Calculated properties

According to HSE06, AuInSTe (R3m) has a softest optical mode frequency at q = 0 (negative if unstable) of 31.02 cm⁻¹.

According to SCAN+rVV10, AuP$_{3}$O$_{8}$ (C2/m) has an optical transition energy (median) of 11.92 eV.

According to LDA, MoRu$_{12}$ (Im-3) (lattice fixed to that of MoAl$_{12}$) has an electronic density of states near the Fermi level (within about 0.4 eV) of 1.341 states/eV per atom.

According to HSE06+BSE, Ba$_{3}$SrSn$_{2}$O$_{8}$ (Amm2) has a BSE refractive index at 589 nm of 2.107.

At the PET-OMat-S (machine-learned potential) level, HfTa4N4 (I4/m) shows a softest optical mode frequency at q = 0 (negative if unstable) of 76.70 cm⁻¹.

At the r2SCAN+D3(BJ) level, CH$_{4}$N$_{2}$Se (P2$_{1}$2$_{1}$2) (1 GPa) shows a V/N of 10.8 Å³/atom.

According to r²SCAN, W$_{5}$MoN$_{6}$ (P3m1) has a calculated energy gap of 0.00 eV.

According to TM, Ti$_{4}$SnC$_{2}$Se (P-6m2) (20 GPa) has a V/N of 12.7 Å³/atom.

According to HSE06, Ga$_{4}$AlInN$_{6}$ (Cmmm) ([001] axis strained by +1.6%, remaining dimensions unchanged) has a calculated energy gap of 1.33 eV.

At the r²SCAN level, Ta$_{2}$RuPt (Cmmm) (-1.6% strain applied along the [001] axis) shows a V/N of 16.0 Å³/atom.

According to r²SCAN, HfFeSb (P6$_{3}$mc) has an electronic density of states near the Fermi level (within about 0.2 eV) of 0.398 states/eV per atom, a spin polarization P close to the Fermi level of -21.64 % and a maximum atom-resolved spin moment of 1.960 μB.

At the HISS level, ScBi$_{3}$Al$_{2}$O$_{9}$ (C2/m) (lattice fixed to that of ScBi$_{3}$Fe$_{2}$O$_{9}$) shows a calculated energy gap of 3.12 eV.

According to r2SCAN+D3(BJ), Ta$_{2}$Te$_{9}$ (C2/c) has a V/N of 32.5 Å³/atom.

According to r²SCAN, CaPd$_{4}$O$_{8}$ (R-3m) (-1.5% (0001) biaxial strain) (remark: doubtful: the average over energy may be far from the value at the Fermi level itself, and can even change the other way) has an electronic density of states near the Fermi level (within about 0.4 eV) of 0.777 states/eV per atom.

According to HSE06, Mo$_{3}$Ru$_{2}$Ni (P-6m2) (remark: doubtful: the reference from which the result counts may be unsound) has an enthalpy of formation of 0.19 eV atom⁻¹.

At the rev-vdW-DF2 level, YCu$_{2}$As$_{2}$Te$_{2}$O$_{4}$ (I4/mmm) shows a V/N of 16.3 Å³/atom.